Computed values

We ran r²SCAN+rVV10 with spin–orbit coupling on free-standing 2H-WSe₂ monolayer with an adsorbed Ca atom (remark: depends on the cell's size; its spin or shape changed in this method; such values missed their lab check) and found that its transition level ε(−1/0) measured from the VBM is 1.74 eV, its transition level ε(−1/0) measured down from the CBM is -0.33 eV and its defect level ε(0/-1) with respect to the vacuum level is -3.35 eV.
We ran HSE06 + one-dimensional multiphonon theory on the V_{B} defect in c-boron nitride (spin magnetic moments of 2 and 3 μB in charge states +1 and 0, respectively, metastable in charge state +1) (remark: may be a broken-symmetry spin state; such values missed their lab check badly, and real capture can be far faster) and found that its hole capture cross section by direct multiphonon emission at 300 K for the defect in charge state 0 is 2.4e-15 cm², its hole capture cross section by direct multiphonon emission at 150 K for the defect in charge state 0 is 3.4e-15 cm², its hole capture cross section by direct multiphonon emission at 450 K for the defect in charge state 0 is 1.9e-15 cm², its nonradiative hole capture coefficient at 300 K, direct multiphonon emission, for a centre initially in charge state 0 is 2.7e-08 cm³/s and its Ea(σp) near 300 K, q = 0 before capture is -0.01 eV.
When an O atom (bonded to 2 In, 1 Ga and 1 Zn; to 2 In and 1 Zn without the defect; 2.82 Å from the defect) at interstitial H (charge -1; as a hydroxyl; nearest metals Zn at 2.3 Å, In at 2.5 Å, Zn at 2.6 Å, In at 2.8 Å and In at 2.8 Å) in a-InGaZnO (In:Ga:Zn = 2:1:3) is calculated with HSE06 on r²SCAN geometries (remark: such values missed their lab check; a learned potential made the glass; it may ionize in a larger cell; metals trap two of the electrons, and in HSE06 such forms are almost never as stable as charge +1), the C_Q (e²qQ/h) of ¹⁷O is -2.45 MHz.
We ran PBEsol on HSE06 geometries on F_{O}-Ca_{Al} in alpha-alumina (charge +2, spin 1, about C1 symmetry, nucleus: Al with 6 O at 1.80 to 2.15 Å, 2.15 Å from the atom with the most spin) (remark: the isotropic part lacks core polarization) and found that its a_iso(²⁷Al) is -7.08 MHz and its ²⁷Al anisotropic hyperfine constant b (A∥ = a + 2b) is 0.07 MHz.
When the reaction O-H* + SiMe(OMe)3 + H2O → O-SiMe(OMe)2* + MeOH + H2O (first ligand exchange) on hydroxylated α-cristobalite SiO₂(101) (single silanols, 4.9 OH/nm²) (cell area 1.63 nm²) is calculated with r²SCAN+rVV10 (remark: not checked against measurements), the coadsorption energy of the two molecules before reaction (negative when bound) is -1.86 eV, the reaction energy from separated reactants to separated products is -0.54 eV, the ΔE from infinitely separated reactants to infinitely separated products for the best of the sites tested is -0.83 eV, the reaction energy ΔEr before product desorption, referenced to the separated reactants is -1.81 eV and the desorption energy of both gaseous products is 1.27 eV.
We ran r²SCAN+rVV10 on rev-vdW-DF2 geometries on an ordered monolayer of the phosphonic acid C10H6F17O3P (R-PO(OH)2 → RPO3H* + ½ H2, R = 1H,1H,2H,2H-perfluorodecyl) on bare Ni(111) surface (remark: not checked against measurements; a small difference, which magnifies errors) and found that its ΔE per added molecule (2.40 → 2.75 molecules/nm², ΔE < 0 favorable) is -0.9 eV and its ΔE per added molecule (2.75 → 3.21 molecules/nm², ΔE < 0 favorable) is -4.7 eV.
When the Coᵢ defect in hafnon (hafnium silicate) is calculated with r²SCAN (remark: a lower state may be missing), the μ_Co in the PAW sphere at defect charge state q = 0 is 1.20 μ_B.
When Ge–Si bond cleavage in GeH₂(SiH₃)-SiH₃ (a cluster model of SiGe) by F⁻ in aqueous solution (with 2 extra water molecules treated explicitly, 1 mol L⁻¹ etchant, direct pathway involving no adduct) is calculated with PBE0-D3(BJ)/SMD//B3LYP-D4 (remark: this method missed its lab check), the ΔG(separated reactants → reactant complex) at 25 °C is 34.6 kJ/mol, the Gibbs energy of the first transition state relative to the separated reactants (Ge-F forms, Ge-O forms and Ge-Si breaks, 25 °C) is 159.6 kJ/mol, the ΔG of the intermediate vs. separated reactants (bond broken, new group bound to the center, 25 °C) is 156.1 kJ/mol, the free energy of the hydrogen-transfer transition state TS2 with respect to the isolated reactants at 25 °C is 156.0 kJ/mol and the Gibbs free energy of the product complex relative to the separated reactants at 25 °C is 60.5 kJ/mol.
We ran r²SCAN ΔSCF on HSE06 geometries on a Ga atom (bonded to 3 N at 1.93 to 1.97 Å; 1.9 Å from the defect's centre; 1.7 Å into the GaN from the interface at the N face (000-1) of GaN) at an N vacancy (charge +1; 0.9 Å into the GaN from the interface at the N face (000-1) of GaN) in a stack of Al2O3 on GaN(0001) (remark: atoms' shifts narrowly missed their lab check; one small model of the interface; the glass has partly ordered) and found that its Ga 2p core-level shift (CLS) from the mean binding energy inside the GaN in the absence of the defect is 0.47 eV.
When a Ga atom (with a share of the trapped electrons; neighbours O at 1.88, 2.06, 2.07 and 2.12 Å; nearest metal Zn at 2.47 Å; 1.58 Å from the defect) at an O vacancy (charge 0; the missing O was bonded to 1 Ga and 2 Zn; nearest metals Zn at 1.3 Å, Ga at 1.6 Å, Zn at 2.2 Å, Zn at 3.4 Å and Ga at 3.4 Å) in Ga-Zn-O in the amorphous phase (Ga:Zn at. ratio 1:2) is calculated with r²SCAN (remark: such values missed their lab check; a learned potential made the glass), the ⁷¹Ga quadrupolar coupling constant C_Q is -22.1 MHz and the EFG asymmetry parameter η is 0.58.
We ran PBE0-D3(BJ)/SMD//B3LYP-D4 with no outer waters on the displacement of H₂O from [Bi(NH₃)₃(H₂O)₅]³⁺ by NH₃ to form [Bi(NH₃)₄(H₂O)₄]³⁺ in aqueous solution (remark: the same calculation in ωB97M-V/SMD missed its lab check; the method's mean absolute error on like measurements is 10.0 log units) and found that its log10 of the complex formation constant at 25 °C is 4.6.
When an F atom (bonded to Mo, and to Zn of the surface; one of 2 alike) of intact adsorbed MoF6 on fluorinated wurtzite ZnO(101̄0) (F coverage 11.9 nm⁻²) (adsorbate coverage of 0.75 per nm²) is calculated with r²SCAN+rVV10 (remark: the surface is metastable, as it has a lower form; partly dissociated, with a bond stretched by over 18%; at best metastable, as a reacted form is lower; a bond of the surface opens), the bond length d(F-Mo) is 1.98 Å, the F–Zn(surf) bond length is 2.15 Å and the Δz above the uppermost heavy atom of the adsorbate-free surface is -0.5 Å.